## lautite (CuAsS), Co on the Cu site (CoCu), 1 out of 8
DFT-PBE results
density of states within about 0.4 eV of the Fermi energy: 0.187 states/eV per atom
spin polarization around the Fermi energy: -33.38 %
net spin magnetization integrated over the cell: 1.864 μ_B
maximum local spin moment: 1.428 μ_B

## Zr<sub>10</sub>Al<sub>6</sub>O [No. 162], neutral Zr-site vacancy (VZr) (site 2 of 3), 34-atom supercell
DFT-PBE results
density of states within about 0.4 eV of the Fermi energy: 0.940 states/eV per atom

## Sr<sub>2</sub>GaAl<sub>2</sub>Ge [No. 25]
RPBE results
density of states within about 0.4 eV of the Fermi energy: 0.377 states/eV per atom

## HfZrTi<sub>2</sub>N<sub>4</sub> [No. 2]
DFT (LDA) results
density of states within about 0.4 eV of the Fermi energy: 0.394 states/eV per atom

## TiWAl<sub>6</sub> [No. 12]
SCAN results
density of states within about 0.4 eV of the Fermi energy: 0.251 states/eV per atom

## Ir<sub>3</sub>Pd [No. 221]
DFT (LDA) results
density of states within about 0.4 eV of the Fermi energy: 1.374 states/eV per atom
enthalpy of mixing ΔH<sub>mix</sub> with respect to pure Fm-3m palladium and Fm-3m iridium: 175.0 meV per atom

## rock salt zirconium carbide [No. 225], Ta on the Zr site (TaZr), 25% Ta substitution
DFT-PBEsol results
density of states within about 0.4 eV of the Fermi energy: 0.221 states/eV per atom

## Ta<sub>2</sub>TiMoC<sub>2</sub> [No. 156], Nb on the Ti site (NbTi), 1 out of 4
DFT-PBEsol results
density of states within about 0.4 eV of the Fermi energy: 0.470 states/eV per atom

## Sr<sub>3</sub>LaSi<sub>8</sub> [No. 155]
r2SCAN+SOC results
remark: doubtful
density of states within about 0.4 eV of the Fermi energy: 0.329 states/eV per atom

## Fe<sub>3</sub>PdPt<sub>3</sub>Ni<sub>5</sub> [No. 47]
TPSS results
density of states within about 0.4 eV of the Fermi energy: 0.874 states/eV per atom
spin polarization around the Fermi energy: -50.86 %
maximum local spin moment: 3.081 μ_B

## rock salt tin monophosphide [No. 225], Sb on the Sn site (SbSn), 1 out of 16
AM05 results
density of states within about 0.4 eV of the Fermi energy: 0.336 states/eV per atom

## TiNbCN [No. 2]
r2SCAN+D3(BJ)-ATM results
density of states within about 0.4 eV of the Fermi energy: 0.339 states/eV per atom